DFT results

| Compound | Symmetry | System | Theory | O–Zr stretching force constant for the nearest Zr atom [eV/Å²] | Distance between O and its 2nd closest neighboring Zr atom [Å] | k_stretch(O–Zr) for the 2nd closest Zr atom to O [eV/Å²] | O–Zr distance (3rd nearest Zr atom) [Å] | k_stretch(O–Zr) for the 3rd nearest Zr [eV/Å²] |
|---|---|---|---|---|---|---|---|---|
| monoclinic zirconia | P21/c | threefold O site | hybrid DFT (HSE06) | 6.2 | 2.06 | 5.4 | 2.15 | 3.3 |